Simulation summary

| Crystal | System | Method | Remark | Result |
|---|---|---|---|---|
| a-InGaZnO4 (low density, 5.53 g/cc) | O atom (bonded to 1 In and 2 Ga; 3.13 Å from the defect) at an O vacancy (charge 0; the missing O was bonded to 3 In; nearest metals In at 1.8 Å, In at 2.3 Å, In at 2.3 Å, Ga at 3.6 Å and Zn at 3.6 Å) | r²SCAN | not checked against measurements; a learned potential made the glass; with the core hole its sign may differ | O 1s XPS binding energy shift (initial-state approximation) referenced to the mean of all O sites in the defect-free film 0.27 eV; defect-induced initial-state shift in the O 1s binding energy of the same atom 0.10 eV |
| amorphous HfO2 with 6.7 OH groups/nm² | O atom (bonded to C, and to Hf of the surface) of intact adsorbed EtCOOH, at a coverage of 0.84/nm² | r2SCAN on r2SCAN+rVV10 geometries | one small patch, and a learned potential made the glass | initial-state Bader charge of O (no core hole) -1.25 e; Bader atomic charge q(O) in the core-hole final state, hole charge counted -0.72 e; increase in the adsorbate's Bader electron population with the core hole (an overestimate of the charge transfer) 0.16 |
| F interstitial in amorphous In-Zn-O (In:Zn = 1:5) | fluoride site at q = -1, bond lengths F–Zn 1.94 Å and F–In 2.31 Å, E_F at the CBM, referenced to ½F2 | r²SCAN | a learned potential made the glass; not checked against measurements; one site in one model | energy required to form the defect in charge state -1 -3.28 eV |
| aqueous conversion of [Ga(C6H5O7)(OH)(H2O)2]⁻ (octahedral, singlet, ligand bound by 1 alcohol O and 2 carboxyl O, protonated at carboxyl O) to [Ga(C6H6O7)(OH)2]⁻ (tetrahedral, singlet, ligand bound by 1 alcohol O and 1 carboxyl O, protonated at carboxyl O ×2) | balanced by liquid water; ligand, in any protonation state: citrate | ωB97M-V/SMD//B3LYP-D4 with no outer waters | not checked against measurements | standard Gibbs energy change (ΔG°, 25 °C) 9.6 kJ/mol |
| corundum (alumina) | Ta replacing Al (TaAl), q = +2, n_def = 1 × 10²⁰ cm⁻³, no scattering by free carriers | PBEsol (partly with r2SCAN force constants) + T-matrix and Boltzmann transport | the same calculation in r2SCAN missed its lab check on dopants that give free carriers; the defect's scattering is probably a little low | average rate of phonon scattering by defects at 2 THz 6.8 ns⁻¹; average rate of phonon scattering by defects at 3 THz 260 ns⁻¹; average rate of phonon scattering by defects at 4 THz 290 ns⁻¹; average rate of phonon scattering by defects at 6 THz 100 ns⁻¹; average rate of phonon scattering by defects at 8 THz 140 ns⁻¹; average rate of phonon scattering by defects at 12 THz 180 ns⁻¹ |
| amorphous In-Ga-Zn oxide (In:Ga:Zn = 1:1:2) | Ga atom (bonded to 4 O; 3.60 Å from the defect) at interstitial H (charge -1; as a hydroxyl; nearest metals Ga at 2.4 Å, In at 2.6 Å, Zn at 2.9 Å, Ga at 3.1 Å and Ga at 3.3 Å) | r²SCAN | such values missed their lab check; a learned potential made the glass; metals trap two of the electrons, and in HSE06 such forms are almost never as stable as charge +1; includes a lasting rearrangement of the glass; the sign means little, as η is near 1 | ⁷¹Ga QCC (C_Q) -19.4 MHz; η_Q 0.94 |
| amorphous indium gallium zinc oxide with an atomic ratio of In:Ga:Zn = 1:3:2 | Zn atom (neighbours O at 1.90, 1.95 and 2.09 Å; nearest metal Zn at 2.82 Å; 1.38 Å from the defect) at an O vacancy holding one H (charge 0; as H on metal; the missing O was bonded to 1 Ga and 3 Zn; nearest metals Zn at 1.4 Å, Ga at 1.8 Å, Ga at 3.2 Å, Zn at 3.4 Å and Ga at 3.6 Å) | LAK on r2SCAN geometries | not checked against measurements; a learned potential made the glass; the isotropic part lacks core polarization; this form is never the stable one in HSE06 | isotropic part of the ⁶⁷Zn hyperfine interaction 136 MHz; smallest-magnitude principal value of the ⁶⁷Zn hyperfine tensor 128 MHz; ⁶⁷Zn hyperfine tensor eigenvalue of second-largest magnitude 130 MHz; ⁶⁷Zn hyperfine principal value (largest in magnitude) 151 MHz |
| reaction SiN(C(CH3)(NCH(CH3)2))(CH(CH3)2)* → iPr-amd* + Si* on Si-terminated CoSi2(111) | iPr-amd: N,N'-diisopropylacetamidinate | r2SCAN+rVV10//rev-vdW-DF2 | not checked against measurements | ΔE_r (each adsorbed species calculated separately) 0.56 eV |